With rev-vdW-DF2, we obtain for rhombohedral Sc2AsTe2 (space group R-3m) a net moment of 0.0 μB/atom.

Calculations on monoclinic La2PdSiO6 (space group P2/m) with r2SCAN yield a net moment of 0.0 μB/atom.

With r2SCAN, we obtain for cubic Ti2NbV (space group Fm-3m) a net moment of 0.4 μB/atom.

With r2SCAN, we obtain for Na2BaSiO4 (space group P213) a net moment of 0.0 μB/atom.

Calculations on orthorhombic NbRu6Ga5 (space group Cmmm) with r2SCAN yield a net moment of 0.0 μB/atom.

Calculations on hexagonal YCu3Sb3 (space group P6_3/m) with r2SCAN+rVV10 yield a net moment of 0.0 μB/atom.

With r2SCAN+U, we obtain for monoclinic CoMnO2(BO3) (space group P2_1/c) a net moment of 0.0 μB/atom.

With r2SCAN, we obtain for W2RuC (space group Amm2) a net moment of 0.0 μB/atom.

Calculations on PtI2Br2 (space group Cmmm) with r2SCAN+rVV10 yield a net moment of 0.0 μB/atom.

Calculations on tetragonal BaMn2O4 (space group I4_1/a) with r2SCANh yield a net moment of 0.0 μB/atom.

Calculations on tetragonal Mg3Co4Ge3 (space group I4/mmm) with r2SCAN (remark: the magnetic order is undecided) yield a net moment of 0.2 μB/atom.

Calculations on trigonal Li3LaAs2 (space group P-3m1) with r2SCAN yield a net moment of 0.0 μB/atom.

With r2SCAN, we obtain for Sc2V2O7 (space group Fd-3m) a net moment of 0.2 μB/atom.

Calculations on orthorhombic BaSi2 (barium silicide) (space group Pbcm) with LAK yield a net moment of 0.0 μB/atom.

Calculations on V2MoS6 (space group R-3m) with r2SCAN+rVV10 (remark: the magnetic order is undecided) yield a net moment of 0.2 μB/atom.

Calculations on orthorhombic Al2SiO5 (space group Imm2) with r2SCAN yield a net moment of 0.0 μB/atom.

Calculations on Zn3HfPN5 (space group Cmc21) with r2SCAN+rVV10 yield a net moment of 0.0 μB/atom.

Calculations on hexagonal YGaMoO6 (space group P-6c2) with r2SCAN yield a net moment of 0.0 μB/atom.

With r2SCAN+rVV10, we obtain for hexagonal SrP (space group P-62m) a net moment of 0.0 μB/atom.

Calculations on monoclinic AgRuO(PO4) (space group C2/c) with HSE06+D3 yield a net moment of 0.0 μB/atom.

Calculations on orthorhombic Ba3NiTe4 (space group Pmmm) with r2SCAN (remark: the magnetic order is undecided) yield a net moment of 0.1 μB/atom.

With r2SCAN+rVV10, we obtain for tetragonal Y2Zn2Se5 (space group P4_2/nmc) a net moment of 0.0 μB/atom.

Calculations on trigonal Fe3CoGe2 (space group P3m1) with r2SCAN+rVV10 yield a net moment of 1.4 μB/atom.

Calculations on monoclinic FeZrF7 (space group C2/m) with r2SCAN+U+rVV10 yield a net moment of 0.0 μB/atom.

With r2SCAN, we obtain for trigonal Fe2TaAl (space group P3m1) a net moment of 0.0 μB/atom.

With r2SCAN+rVV10, we obtain for orthorhombic Sn2O (space group C222) a net moment of 0.0 μB/atom.

With r2SCAN, we obtain for Ti3CrC (space group P4/mmm) (remark: the magnetic order is undecided) a net moment of 0.2 μB/atom.

Calculations on tetragonal Cu3MgFe8O16 (space group P-4m2) with r2SCAN+U yield a net moment of 1.3 μB/atom.

Calculations on ε-Cu3Sn (space group Pmmn) with r2SCAN yield a net moment of 0.0 μB/atom.

Calculations on hexagonal La3MoAs5 (space group P6_3/m) with r2SCAN+rVV10 (remark: the magnetic order is undecided) yield a net moment of 0.2 μB/atom.

Calculations on Na4MnO4 (space group P-421c) with r2SCAN+U yield a net moment of 0.0 μB/atom.

With HSE06, we obtain for SrHgTa2O7 (space group Imma) a net moment of 0.0 μB/atom.